DFT (r2SCAN) gives SrLa2AlThN3 [I4mm, tetragonal] a cell volume per atom of 22 Å3/atom.

DFT (r2SCAN) gives rutile PbO$_{2}$ a magnetic moment of 0.0 μB/atom.

r2SCAN+rVV10 predicts that NaLi$_{2}$Mg$_{6}$Ga$_{3}$Te$_{12}$ [Pmn2$_{1}$] has a rigidity modulus of 12 GPa and a tensile modulus of 32 GPa.

r2SCAN+rVV10 predicts that a neutral Sb vacancy in La5Ag2Sb [I4/mcm] (Sb-rich) has a formation enthalpy of 3.6 eV.

DFT (r2SCAN) gives a (011) slab of FeCoSi$_{2}$ (iron cobalt silicide) [P2$_{1}$] a γ$_{surf}$ of 2.2 J m⁻².

r2SCAN+rVV10 gives MnTaW$_{6}$Se$_{16}$ (manganese tantalum tungsten selenide) [Amm2] a magnetic moment of 0.0 μB/atom.

RPBE gives the Co2 Ga1 Pr1 (001) surface [Pmma, no. 51] a H adsorption energy (RPBE) of -0.22 eV, a N adsorption energy (RPBE) of -0.07 eV and a hydrogen adsorption energy minus nitrogen adsorption energy calculated with the RPBE functional of -0.15 eV.

DFT (r2SCAN) gives Cu$_{15}$TaNb$_{4}$S$_{20}$ (copper tantalum niobium sulfide) [P$\bar{4}$2m] a cell volume per atom of 20 Å3/atom.

r2SCAN+rVV10 gives KAgIn2S4 [I-4] a computed band gap of 1.0 eV.

r2SCAN+rVV10 predicts that ThSnNTe$_{2}$ [P4/nmm] has a formation enthalpy of -0.9 eV/atom.

r2SCAN+U predicts that a (100) slab of Li$_{2}$CuO$_{2}$ (lithium copper oxide) [Immm] has a γ$_{surf}$ of 0.7 J m⁻².

DFT (r2SCAN) predicts that a (110) slab of BaZnH$_{4}$ (barium zinc hydride) [Pnma] has a γ$_{surf}$ of 0.5 J m⁻².

DFT (r2SCAN) gives a (110) slab of Cu$_{3}$AlSiSe$_{5}$ [Cc] a γ$_{surf}$ of 0.4 J m⁻².

DFT (r2SCAN) predicts that Sn(PO4)F [C2/c] has a density of 4.21 g/cm³, an energy above the lowest-energy combination of other phases of -6 meV atom⁻¹ and an E$_{coh}$ per atom of 4.99 eV/atom.

r2SCAN+U+rVV10 predicts that Mn$_{2}$TiSi$_{4}$O$_{12}$ [P$\bar{1}$] has a formation enthalpy of -2.9 eV/atom.

r2SCAN+D4 predicts that the (0001) surface of SiSbH [P-3m1] has an ionization energy of 5.6 eV.

r2SCAN+rVV10 gives K$_{2}$MgCl$_{4}$ (potassium magnesium chloride) [Fd$\bar{3}$m] a compression modulus of 24 GPa.

DFT (r2SCAN) gives ZrTaIr$_{2}$SnSb [P$\bar{4}$m2] a formation enthalpy of -0.8 eV/atom.

DFT (r2SCAN) predicts that a (013) slab of TiNiSi-type NbOsSi has a work function Φ of 4.5 eV.

r2SCAN+rVV10 predicts that a neutral vacancy on the Ag sublattice in Ag$_{4}$PbMg$_{13}$In$_{2}$Te$_{20}$ [I$\bar{4}$] (Ag-rich conditions) has a formation enthalpy of 1.1 eV.

hybrid DFT (HSE06) predicts that Rh8Zn6Te [P4/mmm] has a computed band gap of 0.0 eV.

DFT (r2SCAN) predicts that Ca2CuSi3 [P6/mmm] has a compression modulus of 73 GPa.

r2SCAN+rVV10 predicts that K2VSbS5 [P21/m] has a magnetic moment of 0.0 μB/atom.

r2SCANh predicts that K$_{16}$PdTi$_{15}$S$_{40}$ (potassium palladium titanium sulfide) [P1] has a computed E$_{gap}$ with SO coupling of 1.33 eV, a density of 2.60 g/cm³ and an energy above the lowest-energy combination of other phases of 40 meV atom⁻¹.

r2SCAN+U+rVV10 gives α-quartz GeO2 [P3121] a magnetic moment of 0.0 μB/atom.

hybrid DFT (HSE06) gives LiBa$_{4}$B$_{3}$N$_{6}$ [Im$\bar{3}$m] a computed minimum direct energy gap of 3.72 eV.

DFT (r2SCAN) predicts that Pd$_{2}$SeBr$_{2}$ [I$\bar{4}$m2] has a density of 5.89 g/cm³, an energy above the lowest-energy combination of other phases of -5 meV atom⁻¹ and an E$_{coh}$ per atom of 3.10 eV/atom.

DFT (r2SCAN) predicts that CoAlSi (cobalt aluminum silicide) [F$\bar{4}$3m] has a cell volume per atom of 14 Å3/atom.

DFT (r2SCAN) predicts that a (11$\bar{2}$0) slab of GeIr$_{4}$Te$_{7}$ [R3] has a γ$_{surf}$ of 0.7 J m⁻².

r2SCAN+rVV10 predicts that Ga3Se4 [P-43m] has a formation enthalpy of -0.5 eV/atom.

hybrid DFT (HSE06) predicts that Be(BH$_{4}$)F [Cmc2$_{1}$] has a computed band gap of 7.7 eV.

DFT (r2SCAN) gives K$_{7}$Na$_{8}$MoC$_{16}$ (potassium sodium molybdenum carbide) [Pm] a density of 2.10 g/cm³, an energy above the lowest-energy combination of other phases of 273 meV atom⁻¹ and an E$_{coh}$ per atom of 4.21 eV/atom.